First-principles data

Calculations on Ni<sub>4</sub>B<sub>4</sub>ClF<sub>19</sub> [C2] with r²SCAN (remark: not the ground state) yield a largest local spin magnetic moment μ<sub>spin</sub> of 1.771 μB.

Calculations on C substituting for O (CO) (6-fold site) in Ta<sub>2</sub>SrBa<sub>3</sub>O<sub>9</sub> [P-3m1] (11.1% C doping) with M06-SX (remark: doubtful: differences from other cells or methods may come from unequal k-meshes, smearings or other settings) yield a largest local spin magnetic moment μ<sub>spin</sub> of 0.754 μB.